Crystal	Space group	Case	Theory	Remark	Result
lone W adatom on 1.5% biaxially compressed Pt(111)	-	-	RPBE	the same calculation in r2SCAN+rVV10 missed its lab check on metal adatoms	atomic adsorption energy with respect to the isolated atom (negative means binding) -5.568 eV
zinc-blende indium antimonide	-	barium on the indium site, μi = μi(pure element) for every species	HSE	an unsure finite-size correction; not converged with the cell's size; not checked against measurements	energy of defect formation with the Fermi level at the gap centre 0.59 eV; most stable charge state with the Fermi level at midgap 1 e; defect formation energy of the +1 charge state for EF at the valence band edge 0.41 eV
(0001)-oriented α-Al2O3 with a hydroxylated surface, 15.3 bridge-bonded OH per nm²	-	reaction O-AlH2(NEtMe2)* + H2O → O-AlH(OH)(NEtMe2)* + H2 (co-reactant's ligand exchange; following O-H* + AlH3(NEtMe2) → O-AlH2(NEtMe2)* + H2; the grafted Al is bonded to one O and one OH of the surface), cell cross-section 1.37 nm² parallel to the surface	RPBE//r²SCAN+rVV10	not checked against measurements	adsorption energy before reaction (negative if bound) -0.16 eV
zincblende Al0.67Sc0.33N with 8.33% of the cations replaced by Si and 8.33% of the anions by C	-	zero pressure, one Al28Sc16Si4C4N44 SQS	HSE06 on r²SCAN+rVV10 geometries	not checked against measurements	energy relative to the wurtzite-type (B4) structure 107.5 meV per formula unit
free-standing rock-salt (Fm-3m) GaN(110) slab with 10 cation layers	-	2 by 2 cell, each surface having taken up 3 H2O for every 50 Å²	r²SCAN on r²SCAN+rVV10 geometries	not checked against measurements; the film's outer layers changed phase	surface excess energy per unit area relative to the parent crystal and gaseous H2O at 0 K, averaged over both sides -1.474 J/m2; ΔE vs. bulk WZ (P63mc) + free H2O at 0 K 698.0 meV per cation
Ru(0001)-(2×2) with 0.25 ML of O in hcp sites	-	C atom (bonded to O and 2 C; one of 2 alike) of intact adsorbed 2,2,6,6-tetramethyl-3,5-heptanedione (enol), surface coverage 0.57 nm⁻²	r²SCAN ΔSCF on r²SCAN+rVV10 geometries	not checked against measurements	core-level C 1s binding-energy shift (relative to C bonded to O and 2 C in gaseous Hthd, a mean over 2 such atoms, after adding the adsorbate-free surface's work function) -1.39 eV; initial-state part of the C 1s shift (relative to C bonded to O and 2 C in gaseous Hthd, a mean over 2 such atoms, after adding the adsorbate-free surface's work function) 1.61 eV; final-state (screening) part of the C 1s shift (relative to C bonded to O and 2 C in gaseous Hthd, a mean over 2 such atoms, after adding the adsorbate-free surface's work function) -3.00 eV
diamond cubic Si	Fd-3m	Zn on Si's site next to interstitial Co, net spin 1 μB at charge 0 and 2 μB at charge -1	DD-r²SCAN	the spin is unsure; the carrier changes its orbital on the way; such barriers missed their lab check, and real ones can be far lower	ΔEb for e⁻ capture (Marcus), initial charge state 0 1.14 eV; ΔEb for h⁺ capture (Marcus), initial charge state -1 0.17 eV
amorphous oxide with a metal composition of In:Ga:Zn = 2:1:2	-	Zn atom (bonded to 4 O; 3.24 Å from the defect) at interstitial H (charge -1; as H on metal; nearest metals Zn at 1.7 Å, Ga at 2.0 Å, Zn at 2.0 Å, Ga at 3.1 Å and Zn at 3.2 Å)	r²SCAN	such values missed their lab check; a learned potential made the glass; usually not the lowest form at this charge	C_Q (e²qQ/h) of ⁶⁷Zn -18.3 MHz; asymmetry parameter η of the electric field gradient tensor 0.79
O vacancy in amorphous In2O3 (in cells of 150 atoms)	-	EF = E_CBM, μ = ½E(O2)	HISS	a learned potential made the glass; not checked against measurements; some of its traps are shallow in r2SCAN, and may ionise in a larger cell	formation energy standard deviation among defect sites, charge 0 0.41 eV
Hf(NH2)Br2(a) → Hf(NH)Br2(a) + H(a) on HfN(100)-Hf/N	-	-	rev-vdW-DF2	the barrier may be too low, as DFT didn't follow the whole path	transition-state N–H bond length for the bond being broken 1.33 Å; abs(ν_imag) at the TS, rigid slab 1297 1/cm; net QTAIM charge on the adsorbate in the transition state -0.78 e; ΔZPE‡ (forward) -0.17 eV
nitrided Si(110)/SiO2 stack	-	N dangling bond (backed by two Si) with O in place of the N (charge 0; 0.1 Å into the amorphous SiO2 from the interface; nearest its centre are O at 0.0 Å, Si at 1.6 Å and Si at 1.6 Å) in a stack	PBEsol on HSE06 geometries	atoms' shifts narrowly missed their lab check; one small model of the interface	defect-induced initial-state Si 2p binding-energy shift for one atom 1.6 Å from the defect center (lower-valued of 2 site types at that distance) 0.24 eV; initial-state Si 2p core-electron binding energy shift (ΔCEBE) induced by the defect on one atom lying 1.6 Å from its centre, the higher in value of 2 classes at that radius 0.40 eV; initial-state contribution to the defect-induced O 1s binding-energy shift of an atom 2.5 Å from the defect's center 0.05 eV; initial-state contribution to the defect-induced O 1s binding-energy shift of an atom 2.6 Å from the defect's center 0.06 eV; initial-state contribution to the defect-induced N 1s binding-energy shift of an atom 2.9 Å from the defect's center 0.06 eV; initial-state contribution to the defect-induced O 1s binding-energy shift of an atom 3.1 Å from the defect's center -0.36 eV
non-crystalline SiO2 with 4.1 surface OH per nm²	-	reaction O-H* + O-WCl5* → (O)2WCl4* + HCl (later ligand exchange; following O-H* + WCl6 → O-WCl5* + HCl; the grafted W is bonded to one O of the surface), cell cross-section 1.45 nm² parallel to the surface	r²SCAN+rVV10	one patch of a glass that a learned potential made	zero-point correction to the activation barrier -0.05 eV
bare AlN(10-10)	-	surface N atom (bonded to 3 Al, and to C of the adsorbate; level with the adsorbate-free surface's top heavy atom) beside intact adsorbed hexafluorobutadiene, coverage 1.08 per nm²	r²SCAN ΔSCF on r²SCAN+rVV10 geometries	its lab check passed, but had no case like this; at best metastable, as a reacted form is lower	N 1s binding energy (referenced to the vacuum level of the adsorbate-free surface, calibrated to one measured line) 402.51 eV; N 1s chemical shift referenced to the substrate's own N 1s line 1.41 eV; N 1s CLS in the initial-state approximation, relative to the substrate peak 0.85 eV; relaxation contribution to the N 1s chemical shift with respect to the substrate peak 0.56 eV
oxygen vacancy in amorphous In–Ga–Zn–O (In:Ga:Zn = 3:1:1)	-	S6 (168-atom structural model)	r²SCAN + transition-state theory	a learned potential made the glass; not checked against measurements	log10 of the pre-exponential factor of the diffusion coefficient in cm²/s, q = +2, from 100 to 400 °C -1.2
SiH2Cl adsorbed on Si-terminated MnP-type RhSi(011) (axes b < a < c) precovered with 12.6 Si per nm²	-	1.58 nm² cell	RPBE//rev-vdW-DF2	the same calculation in rev-vdW-DF2 missed its lab check on clean surfaces; an adsorbed state may be short-lived; the search may have missed a lower arrangement of the layer	adsorption energy relative to that on the clean surface (positive = destabilized) 0.39 eV
zinc-blende gallium arsenide	-	bismuth on the gallium site, charge 0, atom: As with 3 Ga at 2.42 to 2.43 Å and 1 Bi at 2.79 Å, 2.8 Å from the defect	r²SCAN ΔSCF	such values missed their lab check; one k-point can split like atoms by about 0.3 eV	ΔEB(As 3d) relative to the perfect crystal -0.38 eV; initial-state component of the arsenic 3d XPS chemical shift, referenced to the defect-free host -0.17 eV; final-state term of the As 3d CLS (referenced to the defect-free bulk) -0.21 eV
(10-14) surface of CoCl2 with one extra CoCl2 unit	-	reaction Co* + 2 Cl* + 2 PEt3(g) → CoCl2(PEt3)2(g) at the added Co atom (originally bonded to 4 Cl), simulation cell with a 1.49 nm² cross-section parallel to the surface	HSE06-D3(BJ)//r²SCAN+rVV10	not checked against measurements; another spin state is close in energy	net reaction energy per atom removed -1.63 eV
one adsorbed tantalum atom at a step with a triangular microfacet (B type) on the (0001) surface of cobalt	-	-	transition-state theory on RPBE	the same calculation in r2SCAN+rVV10 missed its lab check on barriers; the prefactor is assumed, and may be tenfold off	per-path rate constant for interlayer exchange down the step at 25 °C 2.9e+08 s⁻¹; per-path rate constant for interlayer exchange down the step at 100 °C 1.7e+09 s⁻¹; per-path rate constant for interlayer exchange down the step at 250 °C 1.3e+10 s⁻¹; per-path rate constant for interlayer exchange down the step at 400 °C 4e+10 s⁻¹
amorphous oxide with a metal composition of In:Ga:Zn = 1:4:1	-	O atom (bonded to 2 Ga and 2 Zn; 3.16 Å from the defect) at an O vacancy holding one H (charge -1; as H on metal; the missing O was bonded to 2 Ga and 1 Zn; nearest metals Zn at 1.6 Å, Ga at 1.7 Å, Ga at 1.9 Å, Ga at 3.2 Å and Ga at 3.2 Å)	HSE06 on r²SCAN geometries	such values missed their lab check; a learned potential made the glass; metals trap two of the electrons, and in HSE06 such forms are almost never as stable as charge +1	¹⁷O NMR quadrupolar coupling parameter C_Q -3.08 MHz
the aqueous cleavage of the In-P bond of In(OH)2(H2O)-PH2 (a cluster model of InP) by water	-	no further explicit waters, etchant at 1 mol/L, hydrolysis	ωB97M-V/C-PCM//B3LYP-D4	this method missed its lab check; the metal has fewer neighbors than in many solids, so may react far more easily than its film; the metal may hold too few waters; ωB97M-V's barriers on metals are below measured ones	effective activation Gibbs energy at 25 °C (maximum rise above the lowest preceding minimum, reactants included) 106.4 kJ mol⁻¹; log₁₀(k_TST/s⁻¹) per bond (pure H₂O, 25 °C) -5.8
ZrO2 (polar orthorhombic Pca2₁) doped with Sc on 12.5% of the cation sublattice and charge-balanced by vacancies on 3.12% of O sites	-	(001) film, biaxial strain ε = +2%, one quasi-random cation arrangement in a Zr28Sc4O62 cell	r²SCAN	not checked against measurements; the polar phase is strongly distorted	cell length a 5.356 Å; unit-cell edge b 5.175 Å; unit-cell dimension along the c axis 5.062 Å
LaCl3(10-10) surface	-	reaction La* + 3 Cl* + 3 CH3OH(g) → La vacancy + La(OCH3)3(g) + 3 HCl(g) at a top La atom (originally bonded to 8 Cl), simulation cell with a 1.96 nm² cross-section parallel to the surface	HSE06-D3(BJ)//r²SCAN+rVV10	r2SCAN+rVV10 missed its lab check on which materials etch	net reaction energy per atom removed 7.01 eV
W-site Nb next to a S-site P in an unsupported 2H-WS2 monolayer	-	-	dielectric-dependent range-separated hybrid r²SCAN	such values missed their lab check	acceptor ionization energy (−1/0) 0.99 eV; (−1/0) thermodynamic transition level below the conduction band edge 1.94 eV; absolute (0/-1) transition level (vacuum level = 0) -5.45 eV; (−2/−1) thermodynamic transition level above the valence band edge 2.19 eV; (−2/−1) thermodynamic transition level below the conduction band edge 0.74 eV; absolute (-1/-2) transition level (vacuum level = 0) -4.24 eV
CdI2-type hafnium disulfide	-	iodine on the sulfur site	DD-RSH-CAM	this charge state isn't settled	nearest-neighbour distance dNN of I (neighbour: Hf), charge +1 2.95 Å; off-center displacement of I (charge state +1) 0.35 Å; nearest-neighbour distance dNN of I (neighbour: Hf), charge 0 2.94 Å; off-center displacement of I (charge state 0) 0.34 Å